DFT results

compound	symmetry	case	functional	remark	result
Ge2SiC3	Cm	-	SCAN	-	theoretical widest gap near the Fermi level 0.427 eV; theoretical gap between filled and empty levels 0.427 eV
WMoS2Se2	Cm	2D slab, 1-layer-thick film	r2SCAN+D3(BJ)	-	ionization energy 5.69 eV
LiCuClBr	P3m1	-	HSE	-	theoretical band gap 3.18 eV
BiSbTe3	Cm	2D slab, 1-layer-thick film	PBE+D3(BJ)	doubtful	electron affinity 3.82 eV